amorphous phase of TiO2, reaction Ti-O + NH3 → Ti-NH2 + H-O of one molecule with one Ti-O bond, at one 1.92 Å bond picked as typical, with the attacked Ti bonded to 6 O, and the leaving O to 3 Ti at angles of 97° and 155° to the bond, in the product | r²SCAN+rVV10 (remark: a learned potential made the glass; other bonds change too; the attacked bond doesn't fully break) | net atomic charge on the attacked Ti (Bader) 2.31 e | Bader charge on the leaving O atom -1.23 e | Bader charge on the N atom of the molecule -1.34 e | Bader charge of the transferred hydrogen 0.66 e